Calculated properties

At the rev-vdW-DF2 level, ordered MoS₀.₅Te₁.₅ (#156) (ordering with P3m1 symmetry, 18% of pairs unlike) (remark: doubtful: a label or description may not fit the structure that was computed) shows a relative energy taking the P3m1 atomic ordering with 22% unlike-species pairs as zero of -0.435 meV/atom.